Simulation summary

formula  space group  functional  result
Hf<sub>3</sub>Se<sub>2</sub>  I4/mmm, #139  rev-vdW-DF2  V/N 21.0 Å^3/atom
InAsTe  Pnma, #62  HSE06  calculated bandgap 0.82 eV